DFT results

crystal & symmetry & system & method & remark & result \\
\hline
alpha-quartz SiO2 & P3221 & interstitial O, net spin 1 μB at charge -1 and 0 μB at charge -2, in a metastable form at charge -2 & HISS & such values missed their lab check & Franck–Condon shift d$_{FC}$ in charge state -1, from the geometry of charge state -2 2.00 eV; Huang-Rhys parameter for charge state -1, from the relaxed geometry of charge state -2 58; effective phonon frequency ħΩ for charge state -1 in the -1/-2 configuration coordinate diagram 30 meV; Franck–Condon shift d$_{FC}$ in charge state -2, from the geometry of charge state -1 2.30 eV; Huang-Rhys parameter for charge state -2, from the relaxed geometry of charge state -1 55; effective phonon frequency ħΩ for charge state -2 in the -1/-2 configuration coordinate diagram 38 meV \\
InGaZnO4 & P2/m & interstitial O, with its cations ordered, net spin 1 μB at charge -1 and 0 μB at charge -2 & DFT (r2SCAN) & one charge is never the lowest (negative U); such values missed their lab check & Franck–Condon shift d$_{FC}$ in charge state -1, from the geometry of charge state -2 0.90 eV; Huang-Rhys parameter for charge state -1, from the relaxed geometry of charge state -2 31; effective phonon frequency ħΩ for charge state -1 in the -1/-2 configuration coordinate diagram 23 meV; Franck–Condon shift d$_{FC}$ in charge state -2, from the geometry of charge state -1 1.43 eV; Huang-Rhys parameter for charge state -2, from the relaxed geometry of charge state -1 47; effective phonon frequency ħΩ for charge state -2 in the -1/-2 configuration coordinate diagram 27 meV \\
monoclinic HfO2 & P21/c & interstitial Cu, net spin 1 μB at charge 0 and 0 μB at charge -1 & HISS & one charge is never the lowest (negative U); such values missed their lab check & Franck–Condon shift d$_{FC}$ in charge state 0, from the geometry of charge state -1 1.07 eV; Huang-Rhys parameter for charge state 0, from the relaxed geometry of charge state -1 29; effective phonon frequency ħΩ for charge state 0 in the 0/-1 configuration coordinate diagram 30 meV; Franck–Condon shift d$_{FC}$ in charge state -1, from the geometry of charge state 0 1.02 eV; Huang-Rhys parameter for charge state -1, from the relaxed geometry of charge state 0 27; effective phonon frequency ħΩ for charge state -1 in the 0/-1 configuration coordinate diagram 32 meV \\
wurtzite AlN & P63mc & Ge on Al's site, net spin 0 μB at charge +1 and 1 μB at charge 0 & HISS & one charge is never the lowest (negative U); such values missed their lab check & Franck–Condon shift d$_{FC}$ in charge state +1, from the geometry of charge state 0 1.72 eV; Huang-Rhys parameter for charge state +1, from the relaxed geometry of charge state 0 33; effective phonon frequency ħΩ for charge state +1 in the +1/0 configuration coordinate diagram 48 meV; effective phonon frequency ħΩ for charge state 0 in the +1/0 configuration coordinate diagram 45 meV; FWHM at 0 K of the luminescence from hole capture by a centre of charge 0 0.71 eV \\
zinc blende SiC & - & silicon monovacancy, net spin 0 μB at charge 0 and 1 μB at charge -1, in a metastable form at charge -1 & hybrid DFT (HSE06) & the spin is unsure; may be a broken-symmetry spin state; such values missed their lab check & Franck–Condon shift d$_{FC}$ in charge state 0, from the geometry of charge state -1 0.25 eV; Huang-Rhys parameter for charge state 0, from the relaxed geometry of charge state -1 3.9; effective phonon frequency ħΩ for charge state 0 in the 0/-1 configuration coordinate diagram 53 meV; Franck–Condon shift d$_{FC}$ in charge state -1, from the geometry of charge state 0 0.26 eV; Huang-Rhys parameter for charge state -1, from the relaxed geometry of charge state 0 4.0; effective phonon frequency ħΩ for charge state -1 in the 0/-1 configuration coordinate diagram 53 meV \\
diamond cubic Si & - & sulfur–nickel defect pair (S$_\text{Si}$–Ni$_\text{i}$), net spin 0 μB at charge 0 and 1 μB at charge -1, in a metastable form at charge 0 & DD-r2SCAN & it has rearranged away from the named sites; such values missed their lab check & Franck–Condon shift d$_{FC}$ in charge state 0, from the geometry of charge state -1 0.10 eV; Huang-Rhys parameter for charge state 0, from the relaxed geometry of charge state -1 4.6; effective phonon frequency ħΩ for charge state 0 in the 0/-1 configuration coordinate diagram 21 meV; Franck–Condon shift d$_{FC}$ in charge state -1, from the geometry of charge state 0 0.10 eV; Huang-Rhys parameter for charge state -1, from the relaxed geometry of charge state 0 4.7; effective phonon frequency ħΩ for charge state -1 in the 0/-1 configuration coordinate diagram 22 meV \\
alpha-Al$_2$O$_3$ & R$\bar{3}$c & iridium dopant on an aluminum site, net spin 0 μB at charge 0 and 1 μB at charge -1 & DD-r2SCAN & such values missed their lab check & Franck–Condon shift d$_{FC}$ in charge state 0, from the geometry of charge state -1 1.93 eV; Huang-Rhys parameter for charge state 0, from the relaxed geometry of charge state -1 27; effective phonon frequency ħΩ for charge state 0 in the 0/-1 configuration coordinate diagram 66 meV; Franck–Condon shift d$_{FC}$ in charge state -1, from the geometry of charge state 0 1.93 eV; Huang-Rhys parameter for charge state -1, from the relaxed geometry of charge state 0 30; effective phonon frequency ħΩ for charge state -1 in the 0/-1 configuration coordinate diagram 58 meV \\
wurtzite GaN & - & germanium–hydrogen defect pair (Ge$_\text{Ga}$–H$_\text{i}$), net spin 0 μB at charge +2 and 1 μB at charge +1, in a metastable form at charge +2 & hybrid DFT (HSE06) & one charge is never the lowest (negative U); the pair isn't bound at some charges; from an extrapolated curve; such values missed their lab check & Franck–Condon shift d$_{FC}$ in charge state +1, from the geometry of charge state +2 1.75 eV; Huang-Rhys parameter for charge state +1, from the relaxed geometry of charge state +2 57 \\
diamond-cubic Ge & Fd-3m & interstitial Zn, net spin 1 μB at charge +1 and 0 μB at charge 0 & hybrid DFT (HSE06) & such values missed their lab check & Franck–Condon shift d$_{FC}$ in charge state +1, from the geometry of charge state 0 0.01 eV; Huang-Rhys parameter for charge state +1, from the relaxed geometry of charge state 0 0.60; effective phonon frequency ħΩ for charge state +1 in the +1/0 configuration coordinate diagram 19 meV; Franck–Condon shift d$_{FC}$ in charge state 0, from the geometry of charge state +1 0.01 eV; Huang-Rhys parameter for charge state 0, from the relaxed geometry of charge state +1 0.59; effective phonon frequency ħΩ for charge state 0 in the +1/0 configuration coordinate diagram 19 meV \\
ordered Hf$_{0.5}$Zr$_{0.5}$O$_2$ & Pc & tungsten dopant on a hafnium site, net spin 3 μB at charge -1 and 2 μB at charge -2 & hybrid DFT (HSE06) & one charge is never the lowest (negative U); from an extrapolated curve; such values missed their lab check & Franck–Condon shift d$_{FC}$ in charge state -2, from the geometry of charge state -1 1.01 eV; Huang-Rhys parameter for charge state -2, from the relaxed geometry of charge state -1 33 \\
diamond (C) & - & vacancy, net spin 1 μB at charge +1 and 0 μB at charge 0 & hybrid DFT (HSE06) & the spin is unsure; may be a broken-symmetry spin state; such values missed their lab check & Franck–Condon shift d$_{FC}$ in charge state +1, from the geometry of charge state 0 0.11 eV; Huang-Rhys parameter for charge state +1, from the relaxed geometry of charge state 0 1.1; effective phonon frequency ħΩ for charge state +1 in the +1/0 configuration coordinate diagram 97 meV; Franck–Condon shift d$_{FC}$ in charge state 0, from the geometry of charge state +1 0.11 eV; Huang-Rhys parameter for charge state 0, from the relaxed geometry of charge state +1 1.1; effective phonon frequency ħΩ for charge state 0 in the +1/0 configuration coordinate diagram 97 meV \\
periclase (MgO) & - & phosphorus dopant on an oxygen site, net spin 1 μB at charge 0 and 0 μB at charge -1 & HISS & such values missed their lab check & Franck–Condon shift d$_{FC}$ in charge state 0, from the geometry of charge state -1 1.13 eV; Huang-Rhys parameter for charge state 0, from the relaxed geometry of charge state -1 17; effective phonon frequency ħΩ for charge state 0 in the 0/-1 configuration coordinate diagram 58 meV; Franck–Condon shift d$_{FC}$ in charge state -1, from the geometry of charge state 0 1.16 eV; Huang-Rhys parameter for charge state -1, from the relaxed geometry of charge state 0 17; effective phonon frequency ħΩ for charge state -1 in the 0/-1 configuration coordinate diagram 59 meV \\
sinoite (Si$_2$N$_2$O) & - & nitrogen monovacancy, net spin 0 μB at charge -1 and 1 μB at charge -2 & hybrid DFT (HSE06) & such values missed their lab check & Franck–Condon shift d$_{FC}$ in charge state -1, from the geometry of charge state -2 0.98 eV; Huang-Rhys parameter for charge state -1, from the relaxed geometry of charge state -2 16; effective phonon frequency ħΩ for charge state -1 in the -1/-2 configuration coordinate diagram 50 meV; Franck–Condon shift d$_{FC}$ in charge state -2, from the geometry of charge state -1 0.91 eV; Huang-Rhys parameter for charge state -2, from the relaxed geometry of charge state -1 15; effective phonon frequency ħΩ for charge state -2 in the -1/-2 configuration coordinate diagram 49 meV \\
baddeleyite (ZrO$_2$) & - & mercury dopant on a zirconium site, net spin 0 μB at charge 0 and 1 μB at charge -1, in a metastable form at charge 0 & DD-r2SCAN & a lower electronic state was found; one charge is never the lowest (negative U); such values missed their lab check & Franck–Condon shift d$_{FC}$ in charge state 0, from the geometry of charge state -1 1.26 eV; Huang-Rhys parameter for charge state 0, from the relaxed geometry of charge state -1 36; effective phonon frequency ħΩ for charge state 0 in the 0/-1 configuration coordinate diagram 30 meV; Franck–Condon shift d$_{FC}$ in charge state -1, from the geometry of charge state 0 1.22 eV; Huang-Rhys parameter for charge state -1, from the relaxed geometry of charge state 0 51; effective phonon frequency ħΩ for charge state -1 in the 0/-1 configuration coordinate diagram 20 meV \\
bixbyite In$_2$O$_3$ & Ia$\bar{3}$ & molybdenum dopant on an indium site, on the In site with 6 O neighbours at a mean 2.19 Å, net spin 0 μB at charge +3 and 1 μB at charge +2 & DD-r2SCAN & such values missed their lab check & Franck–Condon shift d$_{FC}$ in charge state +3, from the geometry of charge state +2 0.92 eV; Huang-Rhys parameter for charge state +3, from the relaxed geometry of charge state +2 19; effective phonon frequency ħΩ for charge state +3 in the +3/+2 configuration coordinate diagram 43 meV; Franck–Condon shift d$_{FC}$ in charge state +2, from the geometry of charge state +3 0.96 eV; Huang-Rhys parameter for charge state +2, from the relaxed geometry of charge state +3 21; effective phonon frequency ħΩ for charge state +2 in the +3/+2 configuration coordinate diagram 42 meV \\
beta-Si$_3$N$_4$ & - & gallium dopant on a silicon site, net spin 1 μB at charge 0 and 0 μB at charge -1 & HISS & such values missed their lab check & Franck–Condon shift d$_{FC}$ in charge state 0, from the geometry of charge state -1 0.90 eV; Huang-Rhys parameter for charge state 0, from the relaxed geometry of charge state -1 14; effective phonon frequency ħΩ for charge state 0 in the 0/-1 configuration coordinate diagram 56 meV; Franck–Condon shift d$_{FC}$ in charge state -1, from the geometry of charge state 0 1.04 eV; Huang-Rhys parameter for charge state -1, from the relaxed geometry of charge state 0 14; effective phonon frequency ħΩ for charge state -1 in the 0/-1 configuration coordinate diagram 65 meV \\